Compound  Space group  Theory  Relative energy E_rel (reference: P2/c ordering) [meV per atom]
Sn3GeTe4  Fmmm  PET-OMat-S (machine-learned potential)  8.814